At the rev-vdW-DF2 level, Ti(HF)(NH)F₂ on the mixed nitrogen/titanium-terminated TiN (100) surface (remark: some starts fell apart, so it may be short-lived) shows a d_min(Ti–N), adsorbate Ti to surface N of 1.94 Å, a shortest Ti_ads–Ti_surf distance of 2.75 Å, a d_min(F–Ti), adsorbate F to surface Ti of 2.18 Å, a d_min(N–Ti), adsorbate N to surface Ti of 2.09 Å, a maximum Ti–F bond distance in the adsorbate of 2.40 Å and a length of the F–H bond in the adsorbed state of 1.02 Å.